Calculated properties

| formula | system | theory | remark | mixing energy relative to isostructural HfZrSe4 and HfZrS4 sheets [meV/atom] |
|---|---|---|---|---|
| ordered Hf0.5Zr0.5Se0.5S1.5 | nanosheet | DFT-PBE | doubtful: it includes the strain energy of another functional's geometry | 1.725 |
| ordered Hf0.5Zr0.5Se1.25S0.75 | nanosheet | TPSS | doubtful: it includes the strain energy of another functional's geometry | 1.937 |
| ordered Hf0.5Zr0.5Se0.75S1.25 | nanosheet | DFT-PBE | doubtful: it includes the strain energy of another functional's geometry | 1.204 |